Compound & Case & Method & Remark & Result \\
\hline
amorphous InGaZnO4 of low density (4.75 g/cm³) & O atom (bonded to 1 In, 1 Ga and 1 Zn; 2.58 Å from the defect) at an O vacancy holding one H (charge -1; as H on metal; the missing O was bonded to 1 In, 1 Ga and 1 Zn; nearest metals In at 1.7 Å, Zn at 1.8 Å, Ga at 2.3 Å, In at 3.7 Å and In at 4.2 Å) & LAK on r2SCAN geometries & such values missed their lab check; a learned potential made the glass; metals trap two of the electrons, and in HSE06 such forms are almost never as stable as charge +1 & quadrupole coupling C_Q of ¹⁷O 5.39 MHz \\
SiO$_2$(101) surface (α-cristobalite) bearing 4.9 OH/nm² as single silanols & reaction Si-O-H* + HfCl4 → Si-O-HfCl3* + HCl (next cycle's ligand exchange; following O-H* + SiCl4 → O-SiCl3* + HCl and then O-SiCl3* + H2O → O-SiCl2(OH)* + HCl and then O-SiCl2(OH)* + H2O → O-SiCl(OH)2* + HCl and then O-SiCl(OH)2* + H2O → O-Si(OH)3* + HCl; the grafted Si is bonded to one O of the surface), 1.63 nm² cell & r2SCAN+rVV10 & - & Bader charge of the reacting O atom at the transition state -1.49 e; Bader charge of the reacting H atom at the transition state 0.44 e; Bader charge of the reacting Hf atom at the transition state 2.55 e; Bader charge of the reacting Cl atom at the transition state -0.46 e \\